Calculated properties

Task: estimate the DFT-r2SCAN result for the (001) face of TiAl₂ in Cmcm, orthorhombic (7.5 Å thick layer) (remark: doubtful: it includes the strain energy of another functional's geometry).
Answer: surface energy 1.8 J/m2

Q: What does DFT-PBEsol give for the (100) face of TiMoSi₂ in Pmn2₁, orthorhombic (5.9 Å thick layer)?
A: The surface energy is 2.2 J/m2.

Task: estimate the rigid-ion Morse (force field) result for the (010) face of alpha-PbO2-type germania (10.8 Å thick layer).
Answer: surface energy 1.7 J/m2

Task: estimate the SevenNet-l3i5 (machine-learned potential) result for the (10-11) surface of hcp Sc in P63/mmc (5.0 Å film).
Answer: surface energy 0.9 J/m2

Q: What does DFT-PBEsol give for the (112̄0) face of TiCu in P6̄m2, hexagonal (8.1 Å thick layer) (remark: doubtful: it includes the strain energy of another functional's geometry)?
A: The surface energy is 1.7 J/m2.

Q: What does DFT-PBEsol give for the (001) surface of HfTi2V2N5 in Immm (22.4 Å film)?
A: The surface energy is 2.9 J/m2.

Q: What does PW91 give for the (110) face of TaVC₂ in P4/mmm, tetragonal (4.3 Å thick layer) (remark: doubtful: it includes the strain energy of another functional's geometry)?
A: The surface energy is 1.6 J/m2.

Task: estimate the AM05 result for the (101̄0) face of AlCu in R3̄m, rhombohedral (7.1 Å thick layer) (remark: doubtful: it includes the strain energy of another functional's geometry).
Answer: surface energy 1.4 J/m2